First-principles data

## bare TiN(100), reaction [C4H9S]* + WOCl4 → Cl* + [C4H9S]WOCl3 at a full inhibitor layer of butanethiol (bound by BuSH → C4H9S* + ½ H2; 5.6 per nm²), 1.78 nm² cell, gas at 10 Pa
transition-state theory on optB88-vdW//r2SCAN+rVV10 results
remark: not checked against measurements; from a constrained structure, not a true saddle; the reference layer relaxed to a lower form; the top may be a constrained point on the way into the layer; with estimated vibrations
log10 of the reactive sticking coefficient at 400 °C: -14.8

## monoclinic HfO2(001) after amination to coverages of 3.8 nm⁻² bridging NH2 and 3.8 nm⁻² bridging OH, reaction O-H* + HfCl4 → O-HfCl3* + HCl at a full inhibitor layer of butanethiol (bound by BuSH + NH2* → C4H9S* + NH3; 3.8 per nm²), less one molecule per cell,, 1.06 nm² supercell, gas pressure 10 Pa
transition-state theory on optB88-vdW//r2SCAN+rVV10 results
remark: not checked against measurements; no saddle was found; the products lie above the transition state; the slab has a lower form; with estimated vibrations
log10 of the reactive sticking coefficient at 250 °C: 0.0

## clean (110) facet of Mo, reaction MoF6 → MoF4* + F* + F* at a full inhibitor layer of bis(dimethylamino)dimethylsilane (bound by SiMe2(NMe2)2 → SiC6H17N2* + ½ H2; 2.0 per nm²), 1.54 nm² supercell, gas pressure 10 Pa
transition-state theory on optB88-vdW//r2SCAN+rVV10 results
remark: not checked against measurements; an upper limit; the inhibitors move aside, over an unknown barrier; with estimated vibrations
log10 of the reactive sticking coefficient at 400 °C: 0.0